electron-induced ion-pair dissociation of gaseous Sn(GeH3)Cl3 into GeH3⁺ and SnCl3⁻ by PBE0-D3(BJ)//ωB97X-D3(BJ) (remark: not checked against measurements) => reaction threshold energy from thermochemistry at 0 K 6.63 eV
reaction CHClBrI(g) + e⁻ → CHClI⁺(g) + Br(g) + 2e⁻ by B2GP-PLYP-D3(BJ)//ωB97X-D3(BJ) (remark: this method's mean absolute error is over its lab check's limit) => reaction threshold energy from thermochemistry at 0 K 10.40 eV
gas-phase dissociative electron attachment e⁻ + SnMe3(OPh) → SnMe3 + OPh⁻ by r2SCAN-D4//ωB97X-D3(BJ) (remark: not checked against measurements) => reaction threshold energy from thermochemistry at 0 K 0.60 eV
gas-phase DEA pathway of SiF(NCO) with SiF⁻ as the ionic fragment and NCO as the neutral fragment by ωB97M-V//ωB97X-D3(BJ) (remark: not checked against measurements) => reaction threshold energy from thermochemistry at 0 K 4.23 eV
ion-pair dissociation of gaseous TiBr into Ti⁺ and Br⁻ by electron impact by ωB97M-V//ωB97X-D3(BJ) (remark: not checked against measurements; unsure, as CCSD(T) disagrees) => reaction threshold energy from thermochemistry at 0 K 6.98 eV
the gas-phase dissociative electron attachment e⁻ + SF2Cl → SF2 + Cl⁻ by PBE0-D3(BJ)//ωB97X-D3(BJ) (remark: not checked against measurements) => reaction threshold energy from thermochemistry at 0 K -2.17 eV
the gas-phase dissociative ionization e⁻ + OsOF4 → OsOF3 + F⁺ + 2 e⁻ by ωB97M-V//ωB97X-D3(BJ) (remark: not checked against measurements) => reaction threshold energy from thermochemistry at 0 K 21.08 eV
gas-phase dissociative electron attachment e⁻ + 2-C5F8 → CF3CF2CCCF2⁻ + F, parent molecule: octafluoro-2-pentyne by ωB97M-V//ωB97X-D3(BJ) (remark: not checked against measurements) => reaction threshold energy from thermochemistry at 0 K 2.52 eV
gas-phase dissociative electron attachment e⁻ + GeH3(iBu) → GeH3⁻ + iBu by B2GP-PLYP-D3(BJ)//ωB97X-D3(BJ) (remark: not checked against measurements) => reaction threshold energy from thermochemistry at 0 K 1.68 eV
appearance of F⁺ from gaseous CHF2CF2CH2F under electron impact (co-products: CHF2CF2CH2 + 2 e⁻), parent molecule: 1,1,2,2,3-pentafluoropropane by r2SCAN-D4//ωB97X-D3(BJ) => reaction threshold energy from thermochemistry at 0 K 22.02 eV
gas-phase dissociative ionization e⁻ + Si(OH)(OtBu)2 → Si(OtBu)2⁺ + OH + 2 e⁻ by ωB97M-V//ωB97X-D3(BJ) (remark: not checked against measurements) => reaction threshold energy from thermochemistry at 0 K 11.23 eV
the gas-phase dissociative electron attachment e⁻ + GeMe(NH2)3 → Ge(NH2)3⁻ + CH3 by CCSD(T)//ωB97X-D3(BJ) (remark: not checked against measurements) => reaction threshold energy from thermochemistry at 0 K 1.84 eV